First-principles data

Al6C3N2 [No. 166], Te atom occupying a N lattice site (TeN), on 1 of 8 sublattice sites / HSE06 (remark: doubtful: it includes the strain energy of another functional's geometry) / substitutional energy 6.22 eV
Mg2CdZn3S6 [Cm], neutral S vacancy (next to 4 Zn), 24-atom cell, from the pure elements / AM05 / defect formation enthalpy ΔH_f 4.49 eV
(110) Heusler Zr2TiAl surface, 4.8 Å thick film / r2SCAN+D3(BJ)-ATM / electronic density of states near the Fermi level (within about 0.2 eV) 1.057 states/eV per atom / spin polarization around the Fermi energy 18.83 % / highest spin moment of any atom 1.474 Bohr magnetons
InGaSe3 [No. 36], two-dimensional (2D) nanosheet, 1L nanosheet / r2SCAN+rVV10 / energy of cleavage 0.26 J/m²
(010) RbSbF3Br surface [No. 2], 6.8 Å thick film / PBEsol / specific surface energy 0.15 J/m²
(010) ZnBi2O4 surface [No. 12], 5.1 Å thick film / r2SCAN / specific surface energy 0.75 J/m²
HfTi7N8 [No. 65], neutral Ti vacancy (VTi) (site 3 of 4), 32-atom supercell, referenced to the pure elements / r2SCAN / defect formation enthalpy ΔH_f 2.90 eV
(10-10) V4Au2CN surface [No. 164], 7.6 Å thick film / PBEsol / WF 3.75 eV
RbTlS [No. 12] / DD-r2SCANH / computed maximum gap around the Fermi energy 2.850 eV / computed energy separation between the highest filled and lowest empty states 2.850 eV
MoRh2Al [P4/mmm], neutral O interstitial, 32-atom cell, from the pure elements / rSCAN (remark: doubtful: it includes the strain energy of another functional's geometry) / defect formation enthalpy ΔH_f 0.50 eV
GaAl5As4Sb2 [No. 3], neutral Ga interstitial (Ga_i), supercell size: 24 atoms / r2SCAN / largest displacement of a host atom 0.180 Å
Zr2Co2Al [No. 71], neutral B interstitial (B_i), 30-atom supercell, referenced to the pure elements / BEEF-vdW (remark: doubtful: it includes the strain energy of another functional's geometry) / defect formation enthalpy ΔH_f 0.05 eV